* orthorhombic Ca2Pd2Al in Immm: r2SCAN mass density 4.89 g cm⁻³, decomposition energy (negative if stable) 12 meV per atom, atomisation energy per atom 3.97 eV atom⁻¹, total DOS at the Fermi energy 0.41 per eV per atom
* K2Sn2BiAs in P21: r2SCAN magnetic moment 0.00 Bohr magnetons per atom